Computed values

We ran PBEsol on a (010)-oriented surface of CoB (Pnma, orthorhombic) (7.6 Å film) (remark: doubtful) and found that its electronic density of states near the Fermi level (within about 0.2 eV) is 0.311 states/eV per atom. We ran PBEsol on Cu2SiO4 (I41/amd) and found that its ΔE_f is -1.39 eV/atom. We ran PBE on NiPt (C2/m) and found that its lattice parameter a is 8.903 Å, its cell length b is 2.725 Å, its cell length c is 4.530 Å, its crystal density is 15.67 g/cm^3, its ⟨d_NN⟩ is 2.600 Å and its conventional unit-cell parameter β is 101.8 °. We ran PBEsol on an In substitutional on Mg (In_{Mg}) in MgCdO₂ (P4̄m2, tetragonal) (1 in 8) and found that its lattice parameter a is 3.400 Å, its cell length c is 4.922 Å, its mean distance between the dopant and its 4 nearest neighbours is 2.093 Å and its relative variation of the volume per atom is 2.151 %. We ran PBE on a (010)-oriented surface of TiVSi₂ (Cmmm, orthorhombic) (4.2 Å film) and found that its electronic density of states near the Fermi level (within about 0.2 eV) is 0.798 states/eV per atom. We ran PBEsol on a (100)-oriented surface of FeTeS (Pmn2₁, orthorhombic) (3.6 Å film) (remark: doubtful) and found that its workfunction is 4.77 eV. We ran HSE06@PBE on a (111)-oriented surface of vacancy-ordered double perovskite K₂PtBr₆ (18.3 Å film) and found that its E_vac − E_CBM is 4.80 eV. When a neutral Se-site vacancy (V_{Se}) in a sheet of PtSe₂ (36-atom cell) is calculated with HSE06 (remark: doubtful), the ionization potential (IP) is 5.66 eV. We ran PBEsol+D3(BJ) on a sheet of Tl2O (R-3m) (1 layer) and found that its electron effective mass is 0.12 m₀. We ran rVV10 on SnGe₃S₂Se₂ (Pm, monoclinic) and found that its lattice parameter a is 4.504 Å, its cell length b is 7.827 Å, its cell length c is 11.15 Å, its crystal density is 4.718 g/cm^3, its ⟨d_NN⟩ is 2.548 Å and its conventional unit-cell parameter β is 90.64 °. We ran PBE on HfZrTiSiO8 (I-4m2) and found that its frequency of the highest optical mode at Γ in the computed cell is 927.8 cm-1, its excess enthalpy over a mechanical mixture of I4̄m2 HfZrSi₂O₈ and I4̄m2 HfZrTi₂O₈ is 7.278 meV per atom and its hole effective mass (harmonic mean over directions) is 4.630 m₀. We ran r2SCAN on Mo₂WS₆ (Cm, monoclinic) (remark: doubtful: it includes the strain energy of another functional's geometry) and found that its excess enthalpy over a mechanical mixture of R3m MoS₂ and R3m WS₂ is -1.827 meV per atom.